Computed values

Calculations on CoFeN (space group P4mm) with DFT (r2SCAN) yield a bulk modulus of 177 GPa.

With DFT (r2SCAN), we obtain for La₅Ge₃(112̄2) (space group P6₃/mcm) a work function of 2.94 eV.

With DFT (PBEsol), we obtain for Ba6Mg23 (space group Fm-3m) a shear modulus of 16 GPa and a Young's modulus of 40 GPa.

Calculations on the (01-11) surface of CoNi2 (space group P-3m1) with DFT (r2SCAN) yield a surface energy of 2.21 J/m².

Calculations on AgBe₂InTe₄ (space group I4̄) with hybrid DFT (HSE06) yield a computed least direct gap of 1.66 eV and a computed band gap with spin-orbit coupling of 1.38 eV.

Calculations on Ba₄Mn₄MoO₃(PO₄)(P₂O₇)₃ (space group P1) with r2SCANh yield a band gap by r2SCANh of 2.11 eV.

Calculations on K₃TlNbO₃F₃ (space group I4mm) with r2SCAN+rVV10 yield a magnetic moment of 0.00 μB per atom.

Calculations on InSbO4 (space group P21/c) with the study of doping limits (r2SCAN+rVV10, against HSE06's band edges) yield a p-type doping limit above the valence-band top of 1.69 eV and a n-type doping limit below the conduction-band bottom of -1.27 eV.

Calculations on the (100) surface of CsGeBr3 (space group Cmc21) with r2SCAN+rVV10 (remark: about 0.9 eV less on a face of like energy) yield a semilocal electron affinity of 3.74 eV and a semilocal ionisation energy of 4.83 eV.

Calculations on SrLaMgFeO₅ (space group P4mm) with hybrid DFT (HSE06) yield a largest atomic moment of 3.75 μB, a magnetisation of 0.00 T and a lead of parallel spins over the best other order of -165 meV per magnetic atom.

Calculations on MgThN₂ (space group R3̄m) with hybrid DFT (HSE06) yield a computed least direct gap of 3.17 eV and a computed band gap with spin-orbit coupling of 2.27 eV.

With hybrid DFT (HSE06), we obtain for Ba₂CaB₂N₄ (space group C2/m) a computed least direct gap of 3.28 eV and a computed band gap with spin-orbit coupling of 3.26 eV.

With DFT (PBEsol), we obtain for the (130) surface of Y3Ni2RhSb3 (space group Imm2) (no spin) a surface energy of 1.27 J/m².

With r2SCAN+rVV10, we obtain for KTh2O2Te2Cl (space group P4/nmm) a volume of 24.8 Å³ per atom.

With hybrid DFT (HSE06), we obtain for PbGe₄O₁₀ (space group Pnnm) a computed least direct gap of 2.40 eV and a computed band gap with spin-orbit coupling of 2.42 eV.

Calculations on wolframite-type scandium tantalate(111̄) with DFT (r2SCAN) yield an adsorption energy of whole H2 in r2SCAN of -0.18 eV.

With DFT (r2SCAN), we obtain for Ba6Zn2MnHfMo2O18 (space group Immm) a volume of 13.3 Å³ per atom.

With DFT (r2SCAN), we obtain for the (11-2) surface of AlZrF7 (space group P21/c) (another cut) a surface energy of 0.71 J/m².

With r2SCAN+rVV10, we obtain for orthorhombic tantalum(V) nitride a computed band gap of 1.58 eV.

With DFT (r2SCAN), we obtain for ZnSc₃InGa₄TiO₁₅ (space group C2) an electronic permittivity by r2SCAN of 4.02.

Calculations on HoPdSb (space group F4̄3m) with DFT (r2SCAN) yield a formation energy of -1.26 eV per atom.

With DFT (r2SCAN), we obtain for Zr₅H₆S₄ (space group I4/mmm) a density of 5.35 g/cm³, an energy above competing phases of 121 meV/atom, a cohesive energy of 4.67 eV/atom and a states at Fermi level of 0.46 per eV per atom.

With r2SCAN (on a learned potential's structures, which DFT didn't relax again where its forces were small, with any size correction from that potential's own relaxations), we obtain for BaW₆O₁₂ (space group R3̄) (ion: O, by: vacancy, directions: 1) (remark: here with no correction for the supercell's size) a migration barrier for O by vacancies along the easiest path of 1.97 eV.

Calculations on Li₁₂WMo₅O₂₄ (space group P1) with hybrid DFT (HSE06) yield a computed band gap of 6.16 eV.